Computed values

According to LAK on r²SCAN geometries, an In atom (bonded to 5 O at 2.05 to 2.31 Å) in a-InGaZnO4 model prepared by cooling at 3 K/ps (melt-quench model no. 1, without defects) (remark: such values missed their lab check, which had only other elements; a learned potential made the glass; the sign means little, as η is near 1) has a quadrupole coupling C_Q of ¹¹⁵In of -274 MHz.